DFT results

| Compound | Symmetry | Case | Method | Work function [eV] |
|---|---|---|---|---|
| ScZr2Te6 | P-31m | (0001) surface | PBE | 5.37 |
| SrLa2Au3Si3 | P-6m2 | (0001) face | PBE | 1.71 |
| antiperovskite La3AlN | Pm-3m | (111) surface | r2SCAN+rVV10 | 3.24 |
| Er3Pt2 | I4/mcm | (001) surface | r2SCAN | 3.74 |
| vanadium monosulfide | Pmmn | (0 0 1) face | r2SCAN+rVV10 | 4.52 |
| ThCr2Si2-type LuIr2Si2 | - | (1 1 2) face | r2SCAN+rVV10 | 4.54 |
| BaLuPt2 | Pmn21 | (010) surface | r2SCAN | 1.78 |
| Pt3Cd | Pm-3m | (1 1 0) face | PBE | 4.85 |